## orthorhombic La$_4$As$_2$TeS [Imma]
DFT (PBEsol) results
theoretical energy gap: 0.00 eV